First-principles data

According to HSE06 hybrid DFT, monoclinic ZrSiN<sub>2</sub>O [Cm] has a calculated direct band gap of 4.132 eV. At the rigid-ion Morse (force field) level, monoclinic ZrGe<sub>3</sub>O<sub>8</sub> [Pm] shows a mean atomic volume of 14.2 Å³ per atom. At the AM05 level, ZrSiC2 [R3m] shows a hole effective mass (harmonic mean over directions) of 0.787 m_0. According to DFT (PBE), hexagonal ScLuMg<sub>6</sub> [P-6m2] (remark: doubtful: the cell isn't fully relaxed) has a mean atomic volume of 24.0 Å³ per atom. According to PBEsol+D3(BJ), NaBBr4 [Cmcm] (remark: doubtful: it includes the strain energy of another functional's geometry) has an E<sub>form</sub> of -1.08 eV per atom. According to DFT (PBE), Cu3Au-type SnPt<sub>3</sub> (biaxial ε<sub>∥</sub> = -2.25%, (110) plane) has a lowest ω<sub>opt</sub>(Γ) (< 0 if imaginary) of 69.55 cm^-1. According to DFT-LDA, hexagonal ZrHfN<sub>2</sub> [P-6m2] has a DOS within ~0.2 eV of E<sub>F</sub> of 0.258 states/eV per atom. According to DFT-LDA, iridium (Ir) has a C<sub>44</sub> of 295.2 GPa, a VRH Poisson's ratio of 0.249, a polycrystalline P-wave velocity of 5.591 km/s, a v<sub>t</sub> (polycrystal) of 3.231 km/s and a θ<sub>D</sub> from elastic constants of 445.3 K. Measurements on Ir (Fm-3m) find a C44 of 256 GPa (single crystal, 300 K), a Poisson's ratio of 0.26 (fcc, 298 K, annealed), a longitudinal speed of sound of 5.416 km/s (cubic, 0 K), a transverse speed of sound of 3050 m/s (fcc) and a Debye temperature of 420 K (low-temperature value). At the PBE+D3+SOC level, rhombohedral indium(II) selenide (remark: doubtful: it includes the strain energy of another functional's geometry) shows an E<sub>form</sub> of -0.55 eV per atom. Experiment gives it a formation enthalpy of -118 kJ/mol (rhombohedral, 298 K). At the DFT (PBE) level, monoclinic MoW<sub>3</sub>S<sub>5</sub>Se<sub>3</sub> [Cm] (remark: doubtful: it includes the strain energy of another functional's geometry) shows an E<sub>form</sub> of -0.76 eV per atom. At the PBE+D3(BJ) level, CuGaS2 [P4/mmm] (-1.6% uniaxial strain along [001]) shows a strain averaged over the two transverse directions of 0.362 %. According to MS2, trigonal Al<sub>6</sub>NiCo<sub>2</sub> [P-3m1] (remark: doubtful: it includes the strain energy of another functional's geometry) has an E<sub>form</sub> of -0.25 eV per atom. At the DFT (PBE) level, hexagonal NbTaCN [P-6] (-1% axial strain in the [0001] direction) shows a lattice parameter a of 5.292 Å, a unit cell dimension c of 5.866 Å, a volumetric mass density of 10.50 g cm⁻³, a mean nearest-neighbor separation of 2.109 Å, a minimum distance from C to its nearest neighbors of 2.115 Å and a first-shell C bond distance (max.) of 2.171 Å. According to DFT (PBEsol), cubic double perovskite MoZnSr<sub>2</sub>O<sub>6</sub> (biaxial ε<sub>∥</sub> = +1.5%, (110) plane) has an E<sub>strained</sub> − E<sub>unstrained</sub> of 4.080 meV per atom and an avg. in-plane stress (+ = tension) of 3.667 GPa. At the DFT (PBEsol) level, orthorhombic Ag<sub>3</sub>InO<sub>2</sub> [Cmce] shows a mean atomic volume of 18.5 Å³ per atom. According to DFT (PBEsol), orthorhombic ditantalum pentoxide (Ta<sub>2</sub>O<sub>5</sub>) [Pbam] ([100]–[010] shear strain: +1.2%) (remark: doubtful) has a hole effective mass (harmonic mean over directions) of 5.138 m_0. At the HSE06@PBE level, Cs2LiIrC6N6 [Fm-3m] (+1.2% biaxial strain in the (001) plane) shows a calculated direct band gap of 7.035 eV. According to PBE+U, triclinic ZnMn<sub>3</sub>Y<sub>4</sub>O<sub>12</sub> [P-1] has a max. atomic spin moment m<sub>s</sub> of 3.890 Bohr magnetons. According to DFT (PBE), tetragonal In<sub>3</sub>PSb<sub>2</sub> [I4/mmm] (-0.8% axial strain in the [100] direction) has a DOS within ~0.2 eV of E<sub>F</sub> of 0.607 states/eV per atom, an E<sub>strained</sub> − E<sub>unstrained</sub> of 0.217 meV per atom and a uniaxial stress (tension positive) of -0.344 GPa. According to DFT (PBEsol), MgSiSb2 [I-42d] has a calculated direct band gap of 0.866 eV. According to r2SCAN meta-GGA, rhombohedral BiTi<sub>2</sub>LaO<sub>6</sub> [R32] has a calculated band gap of 0.00 eV. At the PET-OMat-S (machine-learned potential) level, LiBiCl6 [R-3] (+2% uniaxial strain along [0001]) shows a mean atomic volume of 27.2 Å³ per atom. According to PET-MAD-S 1.6+D3(BJ) (machine-learned potential), orthorhombic HgZnSeTe [Pmm2] has a mean atomic volume of 28.3 Å³ per atom. According to DFT (PBEsol), orthorhombic PdPtFe<sub>2</sub> [Pmmm] has a volumetric mass density of 12.90 g cm⁻³, a mean nearest-neighbor separation of 2.649 Å, a lattice parameter a of 2.674 Å, a lattice parameter b of 3.715 Å, a unit cell dimension c of 5.353 Å and an average Pd-site bond length (12 nearest neighbors) of 2.663 Å.